DFT results

Task: estimate the HSE06 result for V8Ni intermetallic (I4/mmm, no. 139) (remark: doubtful: it includes the strain energy of another functional's geometry).
Answer: enthalpy of formation -0.07 eV/atom

Q: What does rev-vdW-DF2 give for In3GaTe3Se (Pm)?
A: The enthalpy of formation is -0.32 eV/atom.

Task: estimate the r2SCAN+SOC result for Ru6Pt (R-3m) (remark: doubtful: it includes the strain energy of another functional's geometry).
Answer: enthalpy of formation 0.09 eV/atom

Task: estimate the r²SCAN result for TiCo6Al5 (Cmmm).
Answer: enthalpy of formation -0.53 eV/atom

Task: estimate the r²SCAN result for SrAg4 intermetallic (I4/mmm, no. 139).
Answer: enthalpy of formation -0.13 eV/atom

Task: estimate the HSE06 result for magnesium bismuth oxide (MgBiO3) (R3, no. 146).
Answer: enthalpy of formation -1.58 eV/atom

Q: What does LDA give for ordered Sr0.5Ca0.5Si0.75Ge0.25N (Pm, no. 6) (remark: doubtful: it includes the strain energy of another functional's geometry)?
A: The enthalpy of formation is -0.97 eV/atom.

Task: estimate the SG4 result for Cd4RbP2As (R-3m, no. 166).
Answer: enthalpy of formation -0.15 eV/atom